DFT results

TiO2 (anatase), C2/c film, (112) orientation, biaxial strain of -2%, a ≤ b along the ideal anatase axes / PBEsol on r²SCAN+rVV10 geometries (remark: this method missed its lab check) / electronic contribution to the permittivity along a 6.89 / ion-clamped dielectric constant along b 6.89 / optical permittivity ε∞ along c 6.27